First-principles data

PaPt (Cmcm)
functional: r2SCAN
density: 15.78 g/cm³
energy above competing phases: 27 meV/atom
cohesive energy: 6.98 eV/atom
states at Fermi level: 1.39 per eV per atom

LiBaSrOsO6 (F-43m, #216)
functional: r2SCAN
computed band gap: 0.00 eV

Li7Ag2As3 (Cc, #9), H at an interstitial site (H_i)
functional: the study of a defect (r2SCAN+rVV10, against HSE06's band edges)
defect's formation energy in mid-gap, under the growth that favours it: 1.06 eV

InAlSb2 (P-4m2, #115)
functional: DD-RSH-CAM with spin-orbit coupling
computed excess of the least direct gap over the band gap by DD-RSH-CAM: 0.00 eV

spinel LiRh2O4
functional: r2SCAN
energy of formation: -1.23 eV per atom

CrC16S7F48 (P1)
functional: r2SCAN+rVV10
density: 2.45 g/cm³
energy above competing phases: 568 meV/atom
cohesive energy: 3.85 eV/atom

Lu2(CN2)3 (R-3c, #167)
functional: r2SCAN
energy of formation: -0.92 eV per atom

Ba12BiV7O30(O2) (Cm, #8)
functional: r2SCAN
density: 5.40 g/cm³
energy above competing phases: 41 meV/atom
cohesive energy: 5.85 eV/atom

CdNi2O4 (I41/amd, #141), (001) face
functional: r2SCAN
remark: may be polar
surface energy: 1.05 J/m²

CaRhPdSi (Cmcm, #63), He at an interstitial site (He_i)
functional: r2SCAN
binding energy of one added He atom: -1.51 eV
volume that one added He atom takes up: 5.2 Å³
change of the cell's net moment with one He atom added: 0.00 μB

BaLaNiPaO6 (Pc, #7)
functional: r2SCAN+U
remark: the magnetic order is undecided
net moment: 0.00 μB per atom

Zr2NbGe2 (Immm, #71), (321) face
functional: r2SCAN
surface energy: 1.61 J/m²